Calculated properties

gas-phase dissociative ionization e⁻ + GeCl2(NMe2)2 → GeCl(NMe2)2⁺ + Cl + 2 e⁻ by PBE0-D3(BJ)//ωB97X-D3(BJ) (remark: not checked against measurements) => thermochemical threshold Eth(0 K) 10.46 eV
H2S(ads) on clean Pt(111), adsorbed as the whole molecule, 0.94 per square nanometre by rev-vdW-DF2 => shortest S(adsorbate)-Pt(surface) bond length 2.31 Å